DFT results

According to RPBE, a single Mn adatom on Ir(111) (unreacted with the surface) (remark: the same calculation in r2SCAN+rVV10 missed its lab check) has a binding energy against the free atom (positive if bound) of 3.29 eV. At the r2SCAN+rVV10 level, a single Au adatom on Mo(110), with half a layer of O in threefold hollows (2×1) (unreacted with the surface) (remark: this method missed its lab check) shows a binding energy against the free atom (positive if bound) of 3.33 eV.